Q: What does HSEsol give for the As6 Ca3 Hf2 Y1 (010) surface (C2/m) (film thickness 5.9 Å)?
A: The work function is 4.56 eV.

Q: What does PET-OMat-S (machine-learned potential) give for the Zn_{Pd} defect (site 2 of 2) in Ag1 Pd4 Ti3 (Pmma) (on 1 of 16 sublattice sites)?
A: The substitution energy E_sub is 0.71 eV.

Q: What does DFT-HSE06 give for the V_{Tl}^{×} defect in Pr3 Tl1 (Pm-3m) (32-atom supercell)?
A: The N(E) within ~0.4 eV of EF is 0.778 states/eV per atom, the spin polarization ratio near the Fermi energy is 16.52 % and the maximum site-projected spin moment is 2.416 μ_B.

Task: estimate the DFT-r2SCAN result for Ag1 Ir1 Ni5 Pt1 (I2_12_12_1) (remark: doubtful).
Answer: total magnetic moment per atom 0.62 μB per atom

Task: estimate the HSEsol+SOC result for the (110) surface of NbW2Mo (Fm-3m) (11.2 Å film).
Answer: theoretical band gap 0.00 eV

Q: What does DFT-PBEsol give for the V_{Ca}^{×} defect (12-fold site) in Au2 Ca3 Sb4 Zn2 (P-3m1) (44-atom supercell, referenced to the pure elements) (remark: doubtful)?
A: The formation enthalpy is 2.85 eV.

Task: estimate the DFT-r2SCAN result for the Mg_{Si} defect (site 2 of 2) in coesite (SiO2) (on 1 of 8 sublattice sites).
Answer: substitution energy E_sub 6.83 eV

Q: What does vdW-DF-C09 give for La substituting for W in WAlO4 (Cmmm) (1 in 4) (remark: doubtful: it includes the strain energy of another functional's geometry)?
A: The substitution energy E_sub is -1.13 eV.

Task: estimate the DFT-PBEsol result for the V_{Mn}^{×} defect in Mg3 Mn1 O4 (Cmmm) (32-atom supercell).
Answer: total spin magnetic moment of the cell 4.996 μ_B and maximum site-projected spin moment 4.096 μ_B

Task: estimate the DFT-r2SCAN result for the Ca1 Ge2 Pt1 Zn1 (100) surface (I-4m2) (film thickness 8.3 Å).
Answer: theoretical band gap 0.00 eV

Q: What does DFT-HSE06 give for the (101) surface of Ba4Sr4Ca5 (I4/m) (16.5 Å film)?
A: The N(E) within ~0.2 eV of EF is 1.156 states/eV per atom.

Q: What does BEEF-vdW give for the In_{Cu}^{×} defect in Co1 Cu1 In1 Sc1 (F-43m) (32-atom supercell, referenced to the pure elements) (remark: doubtful: it includes the strain energy of another functional's geometry)?
A: The formation enthalpy is 1.49 eV.